Crystal & Symmetry & System & Functional & Remark & Result \\
\hline
TaCs2BrI5 & #107 & S_Br defect, sublattice concentration 1/4 & DFT (LDA) & - & N(E) within ~0.4 eV of E$_{F}$ 0.647 states/eV per atom \\
PtAgSr$_{6}$ & #148 & - & DFT-r2SCAN & - & N(E) within ~0.4 eV of E$_{F}$ 0.749 states/eV per atom; energy of mixing ΔE$_{mix}$ (reference states: Sr$_{3}$Pt and Sr$_{3}$Ag, both in space group R-3c) -11.16 meV/atom \\
RuCo4Cu9 & P-6m2 & Rh substituting for Co (site 1 of 2), 25% Rh & DFT-r2SCAN & - & N(E) within ~0.4 eV of E$_{F}$ 0.627 states/eV per atom; spin polarisation in the vicinity of the Fermi level -29.67 %; cell spin magnetic moment 6.452 μB; largest on-site spin moment 1.903 μB \\
Sn$_{2}$Zn$_{3}$Au$_{2}$ & #194 & - & DFT-PBEsol & - & N(E) within ~0.4 eV of E$_{F}$ 0.328 states/eV per atom \\
AlAuCa & #157 & - & DFT (LDA) & - & N(E) within ~0.4 eV of E$_{F}$ 0.543 states/eV per atom \\
Pd$_{2}$CoFeAsP & #24 & - & DFT-r2SCAN & - & N(E) within ~0.4 eV of E$_{F}$ 0.664 states/eV per atom; polycrystalline shear modulus in the Voigt-Reuss-Hill approximation 51.01 GPa; Young's modulus (Voigt–Reuss–Hill average) 139.5 GPa; energy of mixing ΔE$_{mix}$ (reference states: FeCoPd$_{2}$P$_{2}$ and FeCoPd$_{2}$As$_{2}$, both in space group P-4m2) 27.85 meV/atom; Hill-averaged Poisson ratio 0.368; speed of sound (longitudinal, polycrystalline) 5.178 km s⁻¹ \\
Al5N4P & I-4m2 & neutral N vacancy (site 1 of 2), 50-atom cell & DFT-HSE06 & - & N(E) within ~0.4 eV of E$_{F}$ 0.090 states/eV per atom \\
IrNb$_{3}$ & #223 & $\mathrm{Lu_{Nb}}$, x_Lu = 8.33% & DFT-HSE06 & - & N(E) within ~0.4 eV of E$_{F}$ 0.443 states/eV per atom \\
Zn$_{15}$AlSc$_{4}$Ca$_{4}$ & #160 & - & DFT-r2SCAN & doubtful: the average over energy may be far from the value at the Fermi level itself, and can even change the other way & N(E) within ~0.4 eV of E$_{F}$ 0.485 states/eV per atom \\
WPtAl & I-4m2 & - & WC & - & N(E) within ~0.4 eV of E$_{F}$ 0.483 states/eV per atom \\
ScPdSi & P31m & Ta substituting for Sc, 1 in 9 & DFT (LDA) & - & N(E) within ~0.4 eV of E$_{F}$ 0.534 states/eV per atom \\
Sn$_{3}$In$_{3}$Au$_{4}$Sb$_{2}$ & #8 & - & DFT-r2SCAN & - & N(E) within ~0.4 eV of E$_{F}$ 0.389 states/eV per atom \\
NiPd$_{5}$ & #155 & $\mathrm{Cd_{Pd}}$ (next to 3 Ni and 9 Pd), substitution level 1/20 & r2SCAN-L & - & N(E) within ~0.4 eV of E$_{F}$ 1.410 states/eV per atom; spin polarisation in the vicinity of the Fermi level -35.56 %; cell spin magnetic moment 8.524 μB; largest on-site spin moment 1.026 μB \\
SrLa2P & Cm & neutral Sr vacancy, 36-atom cell & DFT-HSE06 & - & N(E) within ~0.4 eV of E$_{F}$ 1.005 states/eV per atom \\
MoTiHfSi$_{6}$ & #3 & vanadium-for-hafnium substitution, substitution level 1/4 & DFT-r2SCAN & - & N(E) within ~0.4 eV of E$_{F}$ 0.286 states/eV per atom \\
AlTa$_{2}$TiC$_{2}$ & #194 & $\mathrm{Sn_{Al}}$, substitution level 1/8 & DFT-r2SCAN & - & N(E) within ~0.4 eV of E$_{F}$ 0.278 states/eV per atom \\
TaSiC$_{2}$ & #8 & $\mathrm{P_{C}}$ (site 5 of 8), substitution level 1/24 & DFT-PBEsol & doubtful: it relaxed to a cell whose proportions differ from the given one's by over 8% & N(E) within ~0.4 eV of E$_{F}$ 0.368 states/eV per atom \\
Cu$_{2}$Y$_{2}$Te & #187 & $\mathrm{Mn_{Cu}}$ (site 2 of 2), x_Mn = 5.56% & TASK & - & N(E) within ~0.4 eV of E$_{F}$ 0.487 states/eV per atom; spin polarisation in the vicinity of the Fermi level -14.04 %; largest on-site spin moment 4.010 μB \\
Ni$_{4}$Hf$_{3}$Ge$_{2}$Si$_{2}$ & #71 & - & GAM & - & N(E) within ~0.4 eV of E$_{F}$ 0.410 states/eV per atom \\
Cs$_{4}$O$_{5}$At & #79 & $\mathrm{O_{i}}$[0], 30-atom supercell & DFT-r2SCAN & doubtful: the average over energy may be far from the value at the Fermi level itself, and can even change the other way & N(E) within ~0.4 eV of E$_{F}$ 0.373 states/eV per atom \\
Al$_{3}$Cu$_{2}$Ba & #63 & - & HSEsol & - & N(E) within ~0.4 eV of E$_{F}$ 0.222 states/eV per atom \\
Mo$_{2}$VZrN$_{4}$ & #10 & - & r2SCAN+SOC & - & N(E) within ~0.4 eV of E$_{F}$ 0.447 states/eV per atom \\
Ag$_{7}$Rh & #225 & - & HISS & - & N(E) within ~0.4 eV of E$_{F}$ 0.286 states/eV per atom \\
Zn$_{2}$CuTa & #99 & $\mathrm{Hg_{Zn}}$ (next to 4 Ta and 8 Zn), substitution level 1/16 & r2SCAN-L & - & N(E) within ~0.4 eV of E$_{F}$ 0.411 states/eV per atom \\